r2SCAN meta-GGA run on MgLu2GeO6 in No. 146, ε_biax = +2.4% in the (0001) plane finished: lowest zone-centre optic mode frequency (negative when imaginary) = 115.9 cm-1, average electronic part of the relative permittivity = 3.898, long-wavelength index of refraction (isotropic average) = 1.974, refractive index difference n_e − n_o = -0.057
SCAN+rVV10 run on Hf2ZrSeTe5 in P3m1, at 8 GPa finished: calculated band gap = 0.00 eV
HSE06 hybrid DFT run on TaMo3CN3 in No. 156 finished: E_form = -0.09 eV/atom
optB88-vdW run on ordered Mg0.4Cd0.6S0.6Se0.4 in No. 160, ε_biax = +1.5% in the (0001) plane finished: average volume per atom = 26.5 Å³/atom